Calculated properties

1. bare NiSi (010) substrate (Pnma axes, b < a, c), surface Si atom (bonded to 4 Ni and Si, and to Mo of the adsorbate; level with the adsorbate-free surface's top heavy atom) beside intact adsorbed MoCl5, adsorbate coverage of 0.89 per nm²: r2SCAN on r2SCAN+rVV10 geometries (remark: the thin slab distorts; the surface is metastable, as it has a lower form; partly dissociated, with a bond stretched by over 18%; at best metastable, as a reacted form is lower) ground-state Bader charge of Si 0.38 e, final-state Bader charge of Si, including the core-hole charge -0.44 e
2. clean CoSi2(111) with the surface stacking sequence Si/Co/Si, surface Si atom (bonded to 3 Co and 3 Si, and to Se of the adsorbate; level with the adsorbate-free surface's top heavy atom) beside reacted H2Se (split into HSe (on Co and Si) and H (on Co)), adsorbate coverage of 0.91 per nm²: r2SCAN on r2SCAN+rVV10 geometries (remark: other products may be lower) ground-state Bader charge of Si 0.82 e, final-state Bader charge of Si, including the core-hole charge -0.21 e
3. bare β-Si3N4 (0001) surface, surface Si atom (bonded to 3 N, and to N of the adsorbate; 0.2 Å below the adsorbate-free surface's top heavy atom; one of 2 alike) beside the adsorbed product of the step Hf(NEtMe)4 → Hf(NEtMe)3* + NEtMe*, adsorbate coverage of 0.67 per nm²: r2SCAN on r2SCAN+rVV10 geometries (remark: the surface is metastable, as it has a lower form; the product may have lower forms) ground-state Bader charge of Si 3.00 e, final-state Bader charge of Si, including the core-hole charge 2.82 e, range of initial-state Si 2p3/2 core-level shifts among like atoms (max − min) 0.32 eV
4. alpha-quartz SiO2 [P3221], Sn replacing Si complexed with As replacing Si (Sn(Si)–As(Si)), charge state +1: r2SCAN Bader charge on a single Si atom at 4.2 Å from the defect centre 3.22 e, Bader charge on a single Si atom at 4.6 Å from the defect centre 3.23 e, Bader charge on a single O atom at 5.0 Å from the defect centre -1.62 e
5. bare RuAl (110) substrate, Si atom (bonded to 4 Br) of intact adsorbed SiBr4, adsorbate coverage of 1.00 per nm²: r2SCAN on r2SCAN+rVV10 geometries (remark: at best metastable, as a reacted form is lower) ground-state Bader charge of Si 2.46 e, final-state Bader charge of Si, including the core-hole charge 1.06 e, increase in the adsorbate's Bader electron population with the core hole (an overestimate of the charge transfer) 1.07
6. cubic indium phosphide (InP) [F-43m], Si substituting for In at the (111) coherent twin boundary, rotational twin, charge state +1: r2SCAN (VASP) silicon Bader net charge at the nearest site to the fault plane 1.7 e, minimum Si–P separation for the site nearest the fault plane 2.309 angstrom, off-center displacement of Si at the site closest to the fault plane 0.00 angstrom, net atomic charge of Si from Bader analysis, far from the fault 1.8 e, shortest Si–P bond length far from the fault 2.304 angstrom, distance of the Si atom from its ideal site in the bulk-like region far from the fault 0.00 angstrom
7. clean Si(100)-p(2×2) with buckled dimers, surface Si atom (bonded to 3 Si, and to S of the adsorbate; 0.3 Å below the adsorbate-free surface's top heavy atom) beside reacted EtSH (split into C2H5S (on Si) and H (on Si)), adsorbate coverage of 0.85 per nm²: r2SCAN on r2SCAN+rVV10 geometries (remark: other products may be lower) ground-state Bader charge of Si 0.76 e, final-state Bader charge of Si, including the core-hole charge -0.74 e
8. pristine C54 TiSi2(001), surface Si atom (bonded to 2 Si and 3 Ti, and to O of the adsorbate; 0.1 Å above the adsorbate-free surface's top heavy atom) beside reacted N2O (split into N2 (on Ti) and O (on Si and Ti)), adsorbate coverage of 0.64 per nm²: r2SCAN on r2SCAN+rVV10 geometries (remark: the thin slab distorts; the surface is metastable, as it has a lower form; other products may be lower) ground-state Bader charge of Si 0.45 e, final-state Bader charge of Si, including the core-hole charge -0.02 e